## triclinic C12H16AuNS [#2]
r²SCAN+rVV10 results
G: 5.4 GPa
Young's modulus: 13.9 GPa
Poisson ratio: 0.29
crystal density: 2.25 g/cm3
inverse volume compressibility: 10.7 GPa
universal anisotropy: 4.0

## Pr2Zr2O7 [Fd-3m]
r2SCAN results
G: 92.8 GPa
Young's modulus: 236 GPa
Poisson ratio: 0.27
crystal density: 6.14 g/cm3
inverse volume compressibility: 174 GPa
universal anisotropy: 0.00
measured: density 6270 kg/m³

## orthorhombic Ca2MgAsP [#36]
r2SCAN results
G: 33.8 GPa
Young's modulus: 83.1 GPa
Poisson ratio: 0.23
crystal density: 2.85 g/cm3
inverse volume compressibility: 49.9 GPa
universal anisotropy: 0.27

## tetragonal Sr2Y2Sn2O [#139]
r2SCAN results
G: 37.8 GPa
Young's modulus: 91.9 GPa
Poisson ratio: 0.22
crystal density: 5.10 g/cm3
inverse volume compressibility: 52.7 GPa
universal anisotropy: 0.38